DFT results

Formula, Theory, Remark, Interface distance d_int [Å]
Ca(111) on AlN(10−10) (wurtzite structure), r²SCAN+rVV10, -, 2.02
Au(001) on Sr-ended SrHfO3(101) (orthorhombic perovskite structure), r²SCAN+rVV10, -, 2.61
Sn(100) on ZrSiO4(100), r²SCAN+rVV10, -, 2.17
Nb(110) on Y-ended YB2(0001), r²SCAN+rVV10, -, 2.88
Ca(111) on ZnO(10−10), r²SCAN+rVV10, -, 1.53
Tl(0001) on GaN(10−10), r²SCAN+rVV10, -, 2.51
CuAu(101) on MgO(110), r²SCAN+rVV10, -, 2.33
In(101) on PbWO4(001) (scheelite structure), r²SCAN+rVV10, -, 2.61
Al(001) on Ta2C(01−11), r²SCAN+rVV10, -, 1.97
Al3Sc(111) on CaF2(110) (fluorite structure), r²SCAN+rVV10, -, 2.36
W(110) on YF3(001) (β-YF3 structure), r²SCAN+rVV10, -, 2.07
Co(0001) on corundum-type In2O3(01−12), r²SCAN+rVV10, -, 1.43
Au(111) on La2O3(0001), r²SCAN+rVV10, -, 2.42
Au(001) on Li-ended LiAlO2(101), r²SCAN+rVV10, -, 0.81
TiAl(101) on YF3(111), r²SCAN+rVV10, -, 1.74
La(111) on PdSi(011), r²SCAN+rVV10, -, 1.88
Pd(111) on NaF(110), r²SCAN+rVV10, -, 2.52
Li(110) on MgO(001), r²SCAN+rVV10, -, 1.99
Cu(001) on KBr(001), r²SCAN+rVV10, -, 2.88
Co(0001) on SnO2(100), r²SCAN+rVV10, the interface didn't stay intact, 1.31
Ga(010) on Si2N2O(110) (sinoite structure), r²SCAN+rVV10, -, 2.01
Ni(111) on WO3(−101), r²SCAN+rVV10, -, 1.33
Al(001) on HfC(110) (rock salt structure), r²SCAN+rVV10, -, 2.20
W(110) on HfSiO4(100), r²SCAN+rVV10, -, 1.94
Tl(0001) on LaGaO3(120), r²SCAN+rVV10, -, 2.17
Ba(110) on zinc blende-type SiC(110), r²SCAN+rVV10, -, 2.10
Ag(111) on Li2O(111) (antifluorite structure), r²SCAN+rVV10, -, 2.60
Nb(110) on LiTaO3(11−20), r²SCAN+rVV10, -, 1.19
Bi(0001) on BaSO4(001) (baryte structure), r²SCAN+rVV10, -, 2.65
Cu(111) on ZnTiO3(0001) (ilmenite structure), r²SCAN+rVV10, -, 2.04
RuAl(110) on Al-ended Ti2AlN(0001) (211 MAX structure), r²SCAN+rVV10, -, 2.10
Tl(0001) on Ta2O5(111), r²SCAN+rVV10, -, 2.19